Computed values

With GAM, we obtain for TaCo6Al5 [Cmmm, #65] a N(E) within ~0.4 eV of EF of 0.523 states/eV per atom, a spin polarization near the Fermi level of 26.68 % and a largest local magnetic moment (spin contribution) of 0.532 μ_B.

With DFT (LDA), we obtain for CaPd2SiP(1 0 0) [I4mm, #107] (4.1 Å thick film) (remark: doubtful: it includes the strain energy of another functional's geometry) a surface energy per unit area of 1.29 J m-2.

Calculations on the (110) surface of TiVMoCo [F-43m] (4.2 Å film) with HISS yield a WF of 4.23 eV.

Calculations on a Ru dopant on an Al site in AlSb [F-43m, #216] (1 out of 16) with DFT-r2SCAN yield a cell parameter a of 6.164 Å, an average bond length at the dopant site (4 nearest neighbors) of 2.576 Å and a lattice volume change on a per-atom basis of -0.621 %.

With DFT-r2SCAN, we obtain for Mo substituting for Ta in Mg2TaN3 [C2/m] (1 in 6) a cell parameter a of 5.346 Å, a b-axis length of 9.240 Å, a unit-cell edge length c of 5.360 Å, an average bond length at the dopant site (6 nearest neighbors) of 2.111 Å and a lattice volume change on a per-atom basis of -0.047 %.

Calculations on a neutral vacancy on the Ca sublattice (site 1 of 2) in Ba5Sr4Ca4 [P-1, #2] (simulation box of 26 atoms) with r2SCAN+D4 yield a N(E) within ~0.4 eV of EF of 1.399 states/eV per atom.

Calculations on CoCu2Al2(1 1 0) [I4mm, #107] (8.4 Å thick film) with DFT-r2SCAN yield a N(E) within ~0.2 eV of EF of 0.345 states/eV per atom, a spin polarization near the Fermi level of -18.64 % and a largest local magnetic moment (spin contribution) of 1.736 μ_B.

Calculations on the (110) surface of CrMn2Ni [Fm-3m] (6.0 Å film) with DFT-PBEsol (remark: doubtful) yield a N(E) within ~0.2 eV of EF of 0.738 states/eV per atom, a spin polarization near the Fermi level of -12.45 % and a largest local magnetic moment (spin contribution) of 3.126 μ_B.

Calculations on a neutral N interstitial in Ba2Sr2Pd [P4/mmm, #123] (relative to the pure elements, supercell of 30 atoms) with DFT-r2SCAN yield a formation energy of -1.45 eV.

Calculations on a Fe dopant on a W site (next to 4 V and 4 W) in NbVW2 [F-43m, #216] (25% Fe doping) with DFT-HSE06 yield a N(E) within ~0.4 eV of EF of 0.464 states/eV per atom.

Calculations on TaTi2O6 [P42/mnm, #136] with SevenNet-l3i5 (machine-learned potential) yield a Hill shear modulus of 90.31 GPa, a VRH-averaged elastic modulus E of 237.0 GPa, an elastic stiffness c11 of 263.8 GPa, an elastic stiffness c12 of 183.1 GPa, an elastic stiffness c13 of 151.9 GPa and an elastic stiffness c33 of 409.4 GPa.

With DFT-HSE06, we obtain for KMg2Cd2As3(11-20) [R-3m, #166] (11.0 Å thick film) a mean nearest-neighbour distance of 2.713 Å, an extent of the slab's atomic coordinates along the surface normal of 9.626 Å and a shortest interatomic contact of 2.537 Å.